First-principles data

DFT (r2SCAN) predicts that YBiTe₈ in P4mm, tetragonal has a solar absorptance αs (flat surface) of 36 %, a −Re(ε)/Im(ε) at a wavelength of 633 nm of 0.61, a reflectance at 633 nm of 63 % and a T_vis (daylight, 10 nm thick film) of 34 %.
linear response in r2SCAN gives RaNbO₃ in Pm3̄m, cubic a dimensionless e-ph coupling constant of 0.21.
DFT (r2SCAN) gives AgVO₃ in R3c, rhombohedral a net magnetic moment μ of 0.00 μ_B/atom.
DFT (r2SCAN) gives La2YIn in P4/mmm a density of 6.39 g/cc, an E_compound − E_competing phases of 26 meV atom⁻¹, an atomisation energy per atom of 3.95 eV per atom and a density of states at the Fermi energy of 0.98 per eV per atom.